{"formula": "spinel CuCo2O4", "case": "F_i⁰, 28 atoms per supercell", "xc": "r²SCAN+rVV10", "DOS near EF (about ±0.4 eV) [states/eV per atom]": 0.543, "spin polarisation near the Fermi level [%]": -39.90, "net spin magnetisation per cell [μ_B]": 2.971, "maximum atom-resolved spin moment [μ_B]": 0.432}
{"formula": "Hf4AuGeC2", "sg": "Amm2", "xc": "r²SCAN+D3(BJ)-ATM", "DOS near EF (about ±0.4 eV) [states/eV per atom]": 0.414}
{"formula": "CaBi", "sg": "P4/mmm", "xc": "DFT-LDA", "DOS near EF (about ±0.4 eV) [states/eV per atom]": 0.399}
{"formula": "D019 MoRh3", "sg": "P63/mmc", "xc": "DFT (r2SCAN)", "DOS near EF (about ±0.4 eV) [states/eV per atom]": 0.764}
{"formula": "Hf2CrSi2", "sg": "P4/mbm", "case": "Cu_Cr, site fraction 1/6", "xc": "DFT (PBEsol)", "DOS near EF (about ±0.4 eV) [states/eV per atom]": 0.523}
{"formula": "Ta6TiC7", "sg": "R-3m", "xc": "DFT-LDA", "DOS near EF (about ±0.4 eV) [states/eV per atom]": 0.313}
{"formula": "La6YS8", "sg": "I4/mmm", "case": "neutral La vacancy, 30-atom cell", "xc": "DFT (r2SCAN)", "remark": "doubtful", "DOS near EF (about ±0.4 eV) [states/eV per atom]": 0.377}
{"formula": "Mg3RhPd2Ga3", "sg": "P-62m", "xc": "DFT (PBEsol)", "DOS near EF (about ±0.4 eV) [states/eV per atom]": 0.399}
{"formula": "YPt2Pd", "sg": "P4/mmm", "case": "Pd_i⁰, 32 atoms per supercell", "xc": "r²SCAN+SOC", "DOS near EF (about ±0.4 eV) [states/eV per atom]": 0.523}
{"formula": "Ta2NbWCo8", "sg": "P3m1", "case": "Nb_Ta⁰ (next to 12 Co, 3 Ta and 1 W), 36 atoms per supercell", "xc": "DFT (PBEsol)", "DOS near EF (about ±0.4 eV) [states/eV per atom]": 1.473, "net spin magnetisation per cell [μ_B]": 0.001, "maximum atom-resolved spin moment [μ_B]": 0.000}
{"formula": "Ta4Al5", "sg": "I4/mmm", "xc": "hybrid DFT (HSE06)", "DOS near EF (about ±0.4 eV) [states/eV per atom]": 0.310}
{"formula": "Cu3Au-type VPt3", "xc": "DFT (PBEsol)", "DOS near EF (about ±0.4 eV) [states/eV per atom]": 1.012, "spin polarisation near the Fermi level [%]": 66.96, "maximum atom-resolved spin moment [μ_B]": 1.443, "measured": "VPt3 (phase not stated): ordered moment 1 μB (for V, 1.7 K, atomically ordered)"}
{"formula": "RuRhNiAl3", "sg": "P4mm", "case": "Ge substituting for Al (next to 6 Al, 4 Ni and 4 Ru), 1 in 12", "xc": "HISS", "DOS near EF (about ±0.4 eV) [states/eV per atom]": 0.163}
{"formula": "La2IrGe3", "sg": "P6/mmm", "case": "K_La (next to 12 Ge), site fraction 1/8", "xc": "MVS", "DOS near EF (about ±0.4 eV) [states/eV per atom]": 0.416}
{"formula": "Ti3AlC", "sg": "C2/m", "case": "Au_Ti, site fraction 1/21", "xc": "DFT (PBEsol)", "DOS near EF (about ±0.4 eV) [states/eV per atom]": 0.686}
{"formula": "Y5Co2Cu", "sg": "Fmmm", "xc": "hybrid DFT (HSE06)", "DOS near EF (about ±0.4 eV) [states/eV per atom]": 0.736}
{"formula": "Ti2PtPd", "sg": "Cmmm", "case": "Cd_Pd, site fraction 1/8", "xc": "DFT (r2SCAN)", "DOS near EF (about ±0.4 eV) [states/eV per atom]": 1.046}
{"formula": "Mg2Au9Zn", "sg": "P4/mmm", "case": "B_i⁰, 24 atoms per supercell", "xc": "BEEF-vdW", "DOS near EF (about ±0.4 eV) [states/eV per atom]": 0.284}
{"formula": "TiCoGe", "sg": "P31m", "case": "Cd substituting for Ti, 1 in 9", "xc": "DFT (PBEsol)", "DOS near EF (about ±0.4 eV) [states/eV per atom]": 0.795, "net spin magnetisation per cell [μ_B]": 0.000, "maximum atom-resolved spin moment [μ_B]": 0.000}
{"formula": "YHfSb", "sg": "P4/nmm", "case": "Y_Hf⁰, 24 atoms per supercell", "xc": "hybrid DFT (HSE06)", "DOS near EF (about ±0.4 eV) [states/eV per atom]": 0.599}
{"formula": "1T-ZrTe2", "sg": "P-3m1", "xc": "HSE12s", "DOS near EF (about ±0.4 eV) [states/eV per atom]": 0.182}
{"formula": "La2CuZn4Al3", "sg": "P-4m2", "xc": "vdW-DF2", "DOS near EF (about ±0.4 eV) [states/eV per atom]": 0.498}
{"formula": "Ni2GaO4", "sg": "I41/amd", "case": "Co_Ni, site fraction 1/8", "xc": "HISS", "DOS near EF (about ±0.4 eV) [states/eV per atom]": 0.070, "spin polarisation near the Fermi level [%]": 100, "net spin magnetisation per cell [μ_B]": 11, "maximum atom-resolved spin moment [μ_B]": 1.746}
{"formula": "Au4In3Sn3", "sg": "P3m1", "xc": "DFT (r2SCAN)", "DOS near EF (about ±0.4 eV) [states/eV per atom]": 0.346}
{"formula": "CoGaGe", "sg": "Pnma", "case": "Al_Co, site fraction 1/8", "xc": "DFT (PBEsol)", "DOS near EF (about ±0.4 eV) [states/eV per atom]": 0.530}
{"formula": "IrB", "sg": "Cmcm", "case": "Mn_Ir, site fraction 1/16", "xc": "r²SCAN+rVV10", "DOS near EF (about ±0.4 eV) [states/eV per atom]": 0.147}
{"formula": "Co5Ni4", "sg": "I4/mmm", "case": "Au_Co (next to 8 Co and 4 Ni), site fraction 1/15", "xc": "BEEF-vdW", "DOS near EF (about ±0.4 eV) [states/eV per atom]": 1.050, "spin polarisation near the Fermi level [%]": -67.40, "maximum atom-resolved spin moment [μ_B]": 1.687}
{"formula": "Sr2NiCuSb2", "sg": "P-6m2", "xc": "hybrid DFT (HSE06)", "remark": "doubtful", "DOS near EF (about ±0.4 eV) [states/eV per atom]": 0.251}
{"formula": "Sr4MoAlO8", "sg": "Cmmm", "xc": "MGGAC", "DOS near EF (about ±0.4 eV) [states/eV per atom]": 0.110, "spin polarisation near the Fermi level [%]": 97.33}
{"formula": "CaSb3", "sg": "C2/m", "xc": "DFT (PBEsol)", "DOS near EF (about ±0.4 eV) [states/eV per atom]": 0.298}
{"formula": "LaYRu2Zn", "sg": "Imm2", "case": "Ru_La⁰, 30 atoms per supercell", "xc": "DFT (PBEsol)", "DOS near EF (about ±0.4 eV) [states/eV per atom]": 0.789}
{"formula": "Hf2S", "sg": "P-3m1", "xc": "r²SCAN+D3(BJ)", "DOS near EF (about ±0.4 eV) [states/eV per atom]": 0.277}